A surface O atom (bonded to H and Si, and to B of the adsorbate; donating an H bond to O; level with the adsorbate-free surface's top heavy atom) beside intact adsorbed BH3 on silanol-terminated SiO2 (α-cristobalite, (101) face) with 4.9 single ≡Si–OH sites per nm² (adsorbed at a surface density of 0.61 × 10¹⁴ per cm²) was studied in r2SCAN+rVV10, where its interatomic distance between bonded O and H atoms equals 0.97 angstrom, its interatomic distance between bonded O and Si atoms equals 1.67 angstrom, its bond length between surface O and adsorbate B equals 1.65 angstrom and its H···O distance as donor D in D–H···O equals 2.16 angstrom.